Within DFT-PBEsol, the (100) surface of VCoPtPd in I-4m2 (5.6 Å film) (remark: doubtful) is found to have a specific surface energy of 2.7 J/m^2.
Within DFT-PBEsol, the (110) surface of YbGa in Pm-3m (12.4 Å film) (remark: doubtful: two programs disagree under PBEsol) is found to have a specific surface energy of 0.9 J/m^2.
The (110) surface plane of NaReF6 in No. 225 (8.9 Å slab) was studied in hybrid DFT (HSE06), where its electron affinity equals 6.0 eV.
Within DFT (r2SCAN), the (010) surface plane of Pt3S4Te2 in No. 12 (11.3 Å slab) is found to have a vacuum work function of 5.5 eV.
Within r²SCAN+SOC, neutral Ag on the Pt site in PtAgF6 in No. 148 (32-atom supercell, elemental reference states) (remark: doubtful: it includes the strain energy of another functional's geometry) is found to have a defect formation enthalpy ΔHf of 2.2 eV.
Cu7BiO12 in No. 204 was studied in DFT (r2SCAN), where its DOS within ~0.4 eV of EF equals 0.373 states/eV per atom.
The (100) surface plane of CdSn4Te5 in No. 79 (9.8 Å slab) was studied in hybrid DFT (HSE06), where its ionization potential (IP) equals 4.3 eV.
The (100) surface plane of PdGaAl in No. 107 (5.0 Å slab) was studied in hybrid DFT (HSE06), where its calculated energy gap equals 0.0 eV.
MnAlSi in No. 107 was studied in PBEsol+DMFT, where its largest local d moment surviving at long times in the paramagnet equals 0.000 μ_B and its largest instantaneous d-shell moment m_inst equals 1.744 μ_B.
Within hybrid DFT (HSE06), the (110) surface plane of NaTl2AlF6 in No. 225 (11.7 Å slab) is found to have a calculated energy gap of 5.2 eV.
A H dopant on an O site (site 1 of 2) in SrZnO2 in No. 33 (1 in every 16 substituted) was studied in hybrid DFT (HSE06) (remark: doubtful: it includes the strain energy of another functional's geometry), where its substitution energy equals 5.1 eV.
Within rMS-RPBEl, the (001) surface plane of PdTeI in No. 131 (8.4 Å slab) is found to have a DOS within ~0.2 eV of EF of 0.560 states/eV per atom.
A neutral Mg monovacancy (next to 10 Mg and 2 Sn) in Mg14NiSn in No. 187 (periodic cell with 32 atoms) was studied in HISS, where its DOS within ~0.4 eV of EF equals 0.310 states/eV per atom.
Within DFT-PBEsol, the (110) surface of Co5Si in P4/mmm (3.6 Å film) is found to have a vacuum work function of 4.8 eV.
Within DFT (r2SCAN), Mo substituting for Nb (next to 4 Ge, 4 Nb, 4 Ni and 1 Si) in Nb2Ni2GeSi in P4mm (1 in 8) is found to have a lattice parameter along the a axis of 3.567 Å, a c lattice constant of 6.487 Å, an average bond length at the dopant site (13 nearest neighbors) of 2.901 Å and a change in cell volume per atom of -0.795 %.
BaFe2Se4 in I4/m was studied in SevenNet-l3i5 (machine-learned potential) (remark: not the ground state), where its cell volume per atom equals 24 Å³/atom.
Ti4Pd4Zn in No. 139 was studied in DFT-PBEsol, where its formation energy equals -0.5 eV/atom.
Within DFT (r2SCAN), a Zn dopant on an In site (next to 4 Ag and 8 Ti) in Ti4AgIn3 in No. 69 (1 in every 12 substituted) is found to have a lattice parameter along the a axis of 5.867 Å, a lattice parameter b of 5.871 Å, a c lattice constant of 16.89 Å, an average bond length at the dopant site (12 nearest neighbors) of 2.891 Å and a change in cell volume per atom of -1.190 %.
Within WC, an Au dopant on a Cu site (6-fold site) in Ni3Cu3S8 in No. 166 (1 in every 6 substituted) is found to have a DOS within ~0.4 eV of EF of 0.639 states/eV per atom.
Within vdW-DF, neutral H at an interstitial site in CdZn2O3 in No. 9 (36-atom supercell, elemental reference states) (remark: doubtful: it includes the strain energy of another functional's geometry) is found to have a defect formation enthalpy ΔHf of 1.0 eV.
Within SOGGA, Br substituting for Cl in GdOCl in P4/nmm (1 in 8) is found to have a cell spin magnetic moment of 56 μ_B and a largest single-site spin moment (m_max) of 6.783 μ_B.
Within DFT (LDA), the (001) surface plane of ZnO in No. 62 (7.8 Å slab) (remark: doubtful: it includes the strain energy of another functional's geometry) is found to have a specific surface energy of 0.7 J/m^2.
InNiSb in No. 216 was studied in DFT (r2SCAN), where its lattice parameter along the a axis equals 6.218 Å.
A Ti dopant on a Sc site in Lu2ScAlO6 in No. 12 (1 in every 4 substituted) was studied in r²SCAN+D3(BJ)-ATM, where its substitution energy equals 1.7 eV.